pristine RuAl(110), surface Ru atom (bonded to 6 Al and 4 Ru, and to O and C of the adsorbate; 0.1 Å above the adsorbate-free surface's top heavy atom; one of 2 alike) beside reacted Mo(CO)6 (split into C5MoO5 (on Al and Ru) and CO (on Al and Ru)), adsorbate coverage of 1.00 per nm² / r2SCAN+rVV10 (remark: other products may be lower) / shortest bond length Ru-Al 2.54 Å / longest bond length Ru-Al 2.65 Å / shortest bond length Ru-Ru 2.93 Å / longest bond length Ru-Ru 3.04 Å / bond length Ru-O (to the adsorbate) 2.15 Å / bond length Ru-C (to the adsorbate) 2.35 Å